{"compound": "monoclinic hafnium oxide", "system": "C_O–La_Hf pair, charge 0, at a 4-fold site of O, C1 symmetry", "method": "r²SCAN", "bond length C-O (at the defect) [Å]": 1.413, "net spin moment [μB]": 1}
{"compound": "diamond(100)-2×1, clean, symmetric-dimer model", "system": "C atom (in C5H7O2; bonded to O and 2 C, and to C of the surface) of reacted acetylacetone (enol) (split into C5H7O2 (on C) and H (on C)), coverage 0.99 per nm²", "method": "r²SCAN+rVV10", "remark": "other products may be lower", "bond length C-O [Å]": 1.47, "shortest bond length C-C [Å]": 1.50, "longest bond length C-C [Å]": 1.57, "bond length C-C (to the surface) [Å]": 1.58, "height above the adsorbate-free surface's top heavy atom [Å]": 1.6}
{"compound": "dehydrated amorphous SiO2 with strained, exposed Si sites and 1.4 free OH/nm²", "system": "C atom (bonded to O and Co; one of 2 alike) of intact adsorbed CoCp(CO)2, coverage 0.69 per nm²", "method": "r²SCAN+rVV10", "remark": "one small patch, and a learned potential made the glass; the surface is metastable, as it has a lower form; at best metastable, as a reacted form is lower", "bond length C-O [Å]": 1.14, "bond length C-Co [Å]": 1.74, "height above the adsorbate-free surface's top heavy atom [Å]": 0.6}
{"compound": "bare Cu2O(111)", "system": "C atom (bonded to O and 2 C; one of 2 alike) of intact adsorbed acetylacetone (enol), coverage 0.81 per nm²", "method": "r²SCAN+rVV10", "remark": "another termination may be more stable; the surface is metastable, as it has a lower form; includes a rearrangement of the slab", "bond length C-O [Å]": 1.27, "shortest bond length C-C [Å]": 1.41, "longest bond length C-C [Å]": 1.49, "height above the adsorbate-free surface's top heavy atom [Å]": 2.2}
{"compound": "bare Cu(100)", "system": "C atom (in C5O5W; bonded to O and W, and to Cu of the surface; one of 4 alike) of reacted W(CO)6 (split into C5O5W (on Cu) and CO (on Cu)), coverage 0.99 per nm²", "method": "r²SCAN+rVV10", "remark": "other products may be lower", "bond length C-O [Å]": 1.16, "bond length C-W [Å]": 2.06, "bond length C-Cu (to the surface) [Å]": 2.28, "height above the adsorbate-free surface's top heavy atom [Å]": 2.4}
{"compound": "bare GaN(10-10) surface", "system": "C atom (in C5HF6O2; bonded to O and 2 C) of reacted hexafluoroacetylacetone (enol) (split into C5HF6O2 (on Ga and N) and H (on N)), coverage 1.01 per nm²", "method": "r²SCAN+rVV10", "remark": "other products may be lower", "bond length C-O [Å]": 1.32, "shortest bond length C-C [Å]": 1.35, "longest bond length C-C [Å]": 1.50, "height above the adsorbate-free surface's top heavy atom [Å]": 2.4}
{"compound": "HZO", "space_group": "Pc", "system": "C_O–Sc_Hf pair, polar orthorhombic phase, Hf and Zr in alternate (001) planes, charge +2, at a 3-fold site of O, C1 symmetry", "method": "PBEsol at r²SCAN's lattice", "bond length C-O (the shortest at the defect) [Å]": 1.359}